DFT results

Q: What does r2SCAN give for ordered Sr0.8Ca0.2Cl2 (Immm)?
A: The incompressibility is 39 GPa.

Task: estimate the r2SCAN+rVV10 result for Al2S3 (aluminum sulfide) (Imm2).
Answer: incompressibility 40 GPa

Task: estimate the r2SCAN result for Ti3Zn2O (P4132).
Answer: incompressibility 150 GPa

Q: What does r2SCAN give for Ruddlesden-Popper Fe3O10Sr4?
A: The incompressibility is 145 GPa.

Task: estimate the r2SCAN result for Nb4CrSi3 (niobium chromium silicide) (I4/mcm).
Answer: incompressibility 187 GPa

Task: estimate the r2SCAN+U result for Ba4Mn3O10 (Cmce).
Answer: incompressibility 111 GPa

Q: What does r2SCAN+U give for MgV2O5 (magnesium vanadium oxide) (Cmcm)?
A: The incompressibility is 111 GPa.

Q: What does r2SCAN give for Bi6MoO12 (bismuth molybdenum oxide) (R-3)?
A: The incompressibility is 69 GPa.

Q: What does r2SCAN+U give for Mn2As2O7 (C2/m)?
A: The incompressibility is 112 GPa.

Task: estimate the r2SCAN result for the Mn-Rh-In compound MnRh4In3 (P4/mmm).
Answer: incompressibility 173 GPa

Task: estimate the r2SCAN result for Ruddlesden–Popper Ba3O7Sn2.
Answer: incompressibility 125 GPa

Q: What does r2SCAN give for Zr2NiP2 (zirconium nickel phosphide) (P63/mmc)?
A: The incompressibility is 168 GPa.

Task: estimate the r2SCAN result for Fe4Co8GaSi3 (iron cobalt gallium silicide) (R-3m).
Answer: incompressibility 228 GPa

Task: estimate the r2SCAN+rVV10 result for KZnAs (potassium zinc arsenide) (P63/mmc).
Answer: incompressibility 38 GPa

Q: What does r2SCAN+U give for CrTiSbO6 (P42nm)?
A: The incompressibility is 224 GPa.

Q: What does r2SCAN+rVV10 give for Cd2GeP4Sn (I-4)?
A: The incompressibility is 72 GPa.

Q: What does r2SCAN give for Ti3Ni4As4 (Pm)?
A: The incompressibility is 152 GPa.

Task: estimate the r2SCAN+rVV10 result for Ca4N2S (Cmcm).
Answer: incompressibility 73 GPa

Task: estimate the r2SCAN result for Al4TiO8 (aluminum titanium oxide) (C2/m).
Answer: incompressibility 186 GPa

Task: estimate the r2SCAN result for MnCo4Ga5 (P4/mmm).
Answer: incompressibility 153 GPa

Q: What does r2SCAN give for the Mg-Mn-Co compound MgMnCo4 (F-43m)?
A: The incompressibility is 144 GPa.

Experiment gives La2O3 (A-type hexagonal, P-3m1) a bulk modulus of 113 GPa.
Q: What does r2SCAN+U give for cubic La2O3?
A: The incompressibility is 119 GPa.

Task: estimate the r2SCAN result for HfSbTe (Immm).
Answer: incompressibility 81 GPa

Task: estimate the r2SCAN+rVV10 result for Li2SnCl6 (lithium tin chloride) (P-31m).
Answer: incompressibility 33 GPa